Calculated properties

Within r²SCAN+rVV10, InMe3 adsorbed on bare hexagonal La2O3(0001) (non-dissociative adsorption, θ = 0.83 nm⁻²) is found to have a shortest C_ads–La_surf bond distance of 3.17 Å, a shortest In_ads–O_surf bond distance of 2.21 Å and a largest change in indium-carbon bond length on adsorption of 0.033 Å.